* TaNbTe5 (Pm): PBE DOS near E_F (about ±0.2 eV) 0.722 states/eV per atom
* SnWTe4 (P-6m2), (0001) in-plane biaxial strain of +3%: LDA DOS near E_F (about ±0.2 eV) 0.400 states/eV per atom
* TaMoS2Se2 (P3m1), -2.25% biaxial strain in the (0001) plane, other dimensions held: PBE+D3(BJ) DOS near E_F (about ±0.2 eV) 0.443 states/eV per atom, E_strained − E_unstrained 15.87 meV per atom, mean in-plane stress (negative in compression) -5.913 GPa
* Co6ZnGeC2 (P4/mmm), -0.8% biaxial strain in the (001) plane: r2SCAN DOS near E_F (about ±0.2 eV) 0.598 states/eV per atom, E_strained − E_unstrained 1.982 meV per atom, mean in-plane stress (negative in compression) -3.893 GPa
* PbSiSe3 (R3m), +0.8% biaxial strain in the (0001) plane: rev-vdW-DF2 DOS near E_F (about ±0.2 eV) 0.279 states/eV per atom, E_strained − E_unstrained 0.975 meV per atom, mean in-plane stress (negative in compression) 0.384 GPa
* La2TiVO6 (P4/mmm): PBE DOS near E_F (about ±0.2 eV) 0.467 states/eV per atom, spin polarisation near the Fermi level 25.22 %, largest local magnetic moment (spin contribution) 1.226 μ_B
* MgHfHg6 (P-6m2): PW91 DOS near E_F (about ±0.2 eV) 0.447 states/eV per atom
* Ca2PdHgO4 (P4/mmm): PBE (remark: doubtful) DOS near E_F (about ±0.2 eV) 0.199 states/eV per atom
* Rb3Sr (Pm-3m): r2SCAN DOS near E_F (about ±0.2 eV) 1.045 states/eV per atom, mean carrier speed at the Fermi energy 5.172 10⁵ m/s
* Pd2Ni2GeSi3 (Pm): LDA DOS near E_F (about ±0.2 eV) 0.298 states/eV per atom
* Fe2O3 (R-3c), +1.5% uniaxial strain along [1-100], other dimensions held: PBE DOS near E_F (about ±0.2 eV) 0.765 states/eV per atom, spin polarisation near the Fermi level -97.68 %, largest local magnetic moment (spin contribution) 0.868 μ_B, E_strained − E_unstrained 1.544 meV per atom, axial stress under uniaxial loading (tensile positive) 4.408 GPa; vs experimental value: unstrained Fe2O3 (α, corundum, R-3c): ordered moment 5 μB (for Fe)
* Pt3PdSi4 (Pm), (010) biaxial strain, ε_∥ = +2.25%, ε_⊥ = 0: PBE DOS near E_F (about ±0.2 eV) 0.252 states/eV per atom, E_strained − E_unstrained 16.30 meV per atom, mean in-plane stress (negative in compression) 7.103 GPa